First-principles data

| crystal | case | theory | remark | nuclear quadrupole coupling constant C_Q of ¹⁷O [MHz] | η (EFG) |
|---|---|---|---|---|---|
| a-InGaZnO₄ obtained at a quenching rate of 3 K ps⁻¹ | O atom (bonded to 2 In, 1 Ga and 1 Zn; 3.05 Å from the defect) at an O vacancy (charge +2; the missing O was bonded to 1 In and 2 Ga; nearest metals Ga at 2.2 Å, In at 2.5 Å, Ga at 2.7 Å, Ga at 3.2 Å and In at 3.7 Å) | r²SCAN | such values missed their lab check; a learned potential made the glass; includes a lasting rearrangement of the glass; the sign means little, as η is near 1 | 3.00 | 0.94 |